Calculated properties

K2CaBr4 (potassium calcium bromide) (space group C2/m), (100) face, 12.2 Å film by r2SCAN+D3(BJ)-ATM => surface energy 0.21 J/m2
Rh3Sn4 intermetallic (space group R-3m), (10-11) face, 10.5 Å film by SG4 (remark: doubtful: it includes the strain energy of another functional's geometry) => surface energy 1.11 J/m2
Sc4RhGa3 (space group P4/mmm), (110) surface, 11.6 Å film by PET-OMAD-S (machine-learned potential) => surface energy 1.35 J/m2
TiVAs (titanium vanadium arsenide) (space group P4/nmm), (100) face, 5.3 Å film by MS0 (remark: doubtful: it includes the strain energy of another functional's geometry) => surface energy 2.20 J/m2
Mg4PtPdGe2 (magnesium platinum palladium germanide) (space group P-6m2), (11-20) face, 6.6 Å film by optB88-vdW (remark: doubtful: it includes the strain energy of another functional's geometry) => surface energy 0.84 J/m2
Nb4VC5 (niobium vanadium carbide) (space group C2/m), (110) face, 5.9 Å film by DFT-PBEsol => surface energy 3.43 J/m2
W2Al5 intermetallic (space group P4/mbm), (100) face, 4.6 Å film by hybrid DFT (HSE06) (remark: doubtful: it includes the strain energy of another functional's geometry) => surface energy 2.13 J/m2
ScAgSe2 (scandium silver selenide) (space group P212121), (100) face, 6.0 Å film by hybrid DFT (HSE06) => surface energy 0.57 J/m2
Ti2TaNb3 (space group P-1), (001) surface, 13.8 Å film by DFT-PBEsol => surface energy 2.30 J/m2
RuSn4 intermetallic (space group Ccce), (110) face, 10.9 Å film by DFT (r2SCAN) (remark: doubtful: the reference from which the result counts may be unsound) => surface energy 0.80 J/m2
K2N2F (space group C2/m), (010) surface, 5.7 Å film by DFT (r2SCAN) => surface energy 0.32 J/m2
Ti5In6 (space group Immm), (001) surface, 19.8 Å film by PET-OMat-S (machine-learned potential) => surface energy 1.16 J/m2
Ca2AuGa (space group P4/mmm), (110) surface, 10.1 Å film by DFT (r2SCAN) => surface energy 0.70 J/m2
K2TlBr3 (potassium thallium bromide) (space group Immm), (001) face, 7.0 Å film by DFT (LDA) (remark: doubtful: it includes the strain energy of another functional's geometry) => surface energy 0.29 J/m2
Ta4CN3(11-20) surface (space group P-6m2), 5.9 Å film by hybrid DFT (HSE06) (remark: doubtful: it includes the strain energy of another functional's geometry) => surface energy 3.29 J/m2
ZrTi4 intermetallic (space group I4/m), (100) face, 13.1 Å film by HSEsol (remark: doubtful: it includes the strain energy of another functional's geometry) => surface energy 1.93 J/m2
W4Pt5Cu (space group P4/mmm), (101) surface, 10.8 Å film by r2SCAN+SOC (remark: doubtful: it includes the strain energy of another functional's geometry) => surface energy 2.69 J/m2
PtAg5 intermetallic (space group P-62m), (10-10) face, 17.0 Å film by r2SCAN+SOC (remark: doubtful: it includes the strain energy of another functional's geometry) => surface energy 1.07 J/m2
BaCoO2 (barium cobalt oxide) (space group P3121), (10-10) face, 16.4 Å film by GAM (remark: doubtful: it includes the strain energy of another functional's geometry) => surface energy 0.58 J/m2
TaPt2Se3Te3 (space group Cm), (010) surface, 5.8 Å film by SOGGA (remark: doubtful: it includes the strain energy of another functional's geometry) => surface energy 0.61 J/m2
Hf4NiSi (hafnium nickel silicide) (space group P4/mcc), (101) face, 8.0 Å film by hybrid DFT (HSE06) (remark: doubtful: it includes the strain energy of another functional's geometry) => surface energy 2.07 J/m2
Ag2SiS3(100) surface (space group Cmc21), 5.7 Å film by DFT (r2SCAN) => surface energy 0.21 J/m2
potassium tetrachloroaurate (KAuCl4) (space group P21/c), (001) face, 6.0 Å film by r2SCAN+SOC (remark: doubtful: it includes the strain energy of another functional's geometry) => surface energy 0.11 J/m2
EuCdSn intermetallic (space group P63mc), (10-10) face, 4.2 Å film by HISS (remark: doubtful: it includes the strain energy of another functional's geometry) => surface energy 0.94 J/m2
PtAuSn4 intermetallic (space group P4/mmm), (101) face, 15.2 Å film by AM05 (remark: doubtful: it includes the strain energy of another functional's geometry) => surface energy 0.57 J/m2
Y2Rh3Si (yttrium rhodium silicide) (space group P63/mmc), (10-10) face, 14.2 Å film by DFT (r2SCAN) => surface energy 1.75 J/m2
Sc3In2Se6 (scandium indium selenide) (space group C2/m), (010) face, 5.8 Å film by HSEsol (remark: doubtful: it includes the strain energy of another functional's geometry) => surface energy 0.93 J/m2
Sc4AsS3(100) surface (space group I4/mmm), 10.4 Å film by hybrid DFT (HSE06) (remark: doubtful: it includes the strain energy of another functional's geometry) => surface energy 0.60 J/m2
Au3Ag3Ga intermetallic (space group P63/m), (10-11) face, 7.6 Å film by DFT-PBEsol => surface energy 1.23 J/m2
Hf2NiC (hafnium nickel carbide) (space group Cmcm), (110) face, 6.5 Å film by MACE-MPA-0 (machine-learned potential) => surface energy 2.26 J/m2
La3As2S(10-10) surface (space group P-3m1), 11.1 Å film by r2SCAN+SOC (remark: doubtful: it includes the strain energy of another functional's geometry) => surface energy 1.59 J/m2
Ca3In3Sn2 intermetallic (space group Cmcm), (010) face, 11.6 Å film by hybrid DFT (HSE06) (remark: doubtful: it includes the strain energy of another functional's geometry) => surface energy 0.45 J/m2